First-principles data

NbMoRu6 [P4/mmm] (+1% biaxial strain in the (001) plane) was studied in rev-vdW-DF2, where its density of states within about 0.2 eV of the Fermi level equals 1.069 states/eV per atom, its energy relative to the unstrained cell equals 3.642 meV/atom and its mean in-plane stress, positive in tension equals 3.960 GPa. Within PBEsol, VTiCN [R3m, #160] (uniaxial strain ε = +1.2% along [0001]) is found to have a density of states within about 0.2 eV of the Fermi level of 0.410 states/eV per atom, a mean Fermi velocity of 4.323 10⁵ m/s, an energy relative to the unstrained cell of 1.886 meV/atom and a uniaxial stress, positive in tension of 5.787 GPa. PdFe2Co [P3m1] was studied in WC, where its density of states within about 0.2 eV of the Fermi level equals 1.069 states/eV per atom, its mean Fermi velocity equals 2.412 10⁵ m/s, its spin polarisation near the Fermi level equals -64.97 % and its largest spin moment on one atom equals 2.715 μB. Within PBE, HfZr₂N₃ [P-3m1, #164] (uniaxial strain ε = +1.5% along [0001]) is found to have a density of states within about 0.2 eV of the Fermi level of 0.321 states/eV per atom, an energy relative to the unstrained cell of 2.470 meV/atom and a uniaxial stress, positive in tension of 4.558 GPa. VAlO3 [R3c] (no spin) was studied in PBE, where its density of states within about 0.2 eV of the Fermi level equals 0.987 states/eV per atom. AgIn₂ [R3m, #160] was studied in PBE, where its density of states within about 0.2 eV of the Fermi level equals 0.426 states/eV per atom. B2 RuAl [Pm-3m, #221] (+2% equibiaxial strain in (001), other strain components zero) was studied in PBEsol, where its density of states within about 0.2 eV of the Fermi level equals 0.832 states/eV per atom, its mean Fermi velocity equals 5.343 10⁵ m/s, its energy relative to the unstrained cell equals 15.05 meV/atom and its mean in-plane stress, positive in tension equals 8.932 GPa. Within PBE, ZrNiSi₄ [R-3m, #166] (in the unit cell of TiNiSi₄) is found to have a density of states within about 0.2 eV of the Fermi level of 0.255 states/eV per atom. CuSbBiS [P4/nmm, #129] (at p = 3 GPa) was studied in PBEsol, where its density of states within about 0.2 eV of the Fermi level equals 0.428 states/eV per atom. Within PBEsol, In2PbP2 [Cmcm] (on the lattice of Au2PbP2) (remark: doubtful) is found to have a density of states within about 0.2 eV of the Fermi level of 0.367 states/eV per atom. rutile MoO₂ was studied in TPSS, where its density of states within about 0.2 eV of the Fermi level equals 0.315 states/eV per atom. Within PBEsol, Li₂AuCuCd₄ [R3m, #160] (in the unit cell of Li₂AuAgCd₄) is found to have a density of states within about 0.2 eV of the Fermi level of 0.288 states/eV per atom. InB₃N₂P₂ [Amm2, #38] was studied in PBEsol, where its density of states within about 0.2 eV of the Fermi level equals 0.135 states/eV per atom. Within PBEsol, L12 Ni₃Fe is found to have a density of states within about 0.2 eV of the Fermi level of 0.748 states/eV per atom, a mean Fermi velocity of 3.184 10⁵ m/s, a spin polarisation near the Fermi level of -59.90 % and a largest spin moment on one atom of 2.832 μB. Measurements on it find an ordered moment of 3.1 μB (single crystal, for Fe, 300 K, atomically ordered, neutron scattering). MgIn₃ [Pm-3m, #221] was studied in PBE, where its density of states within about 0.2 eV of the Fermi level equals 0.426 states/eV per atom, its mean Fermi velocity equals 12.23 10⁵ m/s, its shear modulus (Hill average) equals 6.41 GPa, its Young's modulus (Hill average) equals 18.13 GPa, its elastic constant C11 equals 41.60 GPa and its elastic constant C12 equals 32.85 GPa. Nb₂CO [R-3m, #166] (uniaxial ε_[1-100] = +2%, ε_⊥ = 0) was studied in PBE, where its density of states within about 0.2 eV of the Fermi level equals 0.300 states/eV per atom and its mean Fermi velocity equals 7.117 10⁵ m/s.